* FeOs [Pm-3m], (100) surface: r2SCAN surface energy per unit area 3.2 J m-2
* trigonal Tc1 V2 [P$\bar{3}$m1]: r2SCAN mass per unit volume 8.24 g cm⁻³, formation energy with respect to competing phases 23 meV atom⁻¹, cohesive energy E$_c$ 5.57 eV atom⁻¹, density of states at the Fermi level 0.54 per eV per atom
* Ba5V3O13 [P-3]: r2SCAN+U calculated band gap 2.3 eV
* chalcopyrite CdGeAs$_2$ [I$\bar{4}$2d]: HSEsol volume 25 Å³/atom
* trigonal N48 W31 [P$\bar{3}$1m]: BEEF-vdW mass per unit volume 11.99 g cm⁻³, formation energy with respect to competing phases 78 meV atom⁻¹, density of states at the Fermi level 0.26 per eV per atom
* monoclinic TiO, He in an interstitial position ($\mathrm{He_{i}}$): r2SCAN binding energy of a single interstitial He atom -1.00 eV, volume change on inserting one He atom 2.4 Å^3, ΔM$_{tot}$ of the cell on adding one He atom 0.02 μB
* monoclinic Bi3 S4 Sb1 Se4 [Cm]: vdW-DF-cx net magnetization 0.0 μ_B/atom
* monoclinic O7 S2 Zn1 [P2$_1$/c]: r2SCAN net magnetization 0.0 μ_B/atom
* rhombohedral Cd1 I8 Pb3 [R$\bar{3}$m]: r2SCAN+U, scaled to measurement photoluminescence (PL) emission energy of divalent manganese from r2SCAN with a Hubbard U correction 1.80 eV
* triclinic Bi4 Hf1 O24 Pb1 Sr10 [P$\bar{1}$]: r2SCAN net magnetization 0.0 μ_B/atom
* cubic In1 Mg3 N1 [Pm$\bar{3}$m], H in an interstitial position ($\mathrm{H_{i}}$): r2SCAN binding energy of a single interstitial H atom -0.28 eV, volume change on inserting one H atom 0.9 Å^3, ΔM$_{tot}$ of the cell on adding one H atom 0.00 μB
* triclinic Cd5 Hg2 Se6 Te3 Zn2 [P1], temperature: 300, carriers: electrons, doping: 19: AMSET in r2SCAN with spin-orbit coupling electron mobility at 300 K (AMSET) 671 cm² V⁻¹ s⁻¹, AMSET thermopower at n = 10¹⁹ cm⁻³ and T = 300 K -61 μV K⁻¹, maximum n-type power factor at 300 K (AMSET) 5.2 μW/(cm K²)
* triclinic Al7 Sb2 Te8 [P1]: the study of doping limits (r2SCAN+rVV10, against HSE06's band edges) n-type doping limit below the conduction band minimum 0.59 eV, p-type pinning level E$_{pin}$ − E$_{VBM}$ 0.49 eV, lesser of the p-type doping limit above E$_V$ and the n-type doping limit below E$_C$ 0.49 eV
* monoclinic Ca1 Mg4 O5 [C2/m]: r2SCAN volume 10 Å³/atom
* orthorhombic As2 K2 Si1 [Ibam]: r2SCAN+rVV10 formation enthalpy -0.6 eV atom⁻¹
* MgSnSb2 [I-42d]: the study of doping limits (r2SCAN+rVV10, against HSE06's band edges) p-type pinning level E$_{pin}$ − E$_{VBM}$ 0.14 eV, n-type doping limit below the conduction band minimum 0.02 eV